Computed values

r²SCAN gives La on Hf's site next to Mg on Hf's site in HfO2 in Pca21 (in its lowest form at each charge) (remark: the supercell may bias an open shell's anisotropy; not checked against measurements) a slope of the formation energy with tensile biaxial strain in the (001) plane (charge 0) of -143 meV/% and a slope of the formation energy with tensile strain under uniaxial stress along [100] (charge 0) of 69 meV/%.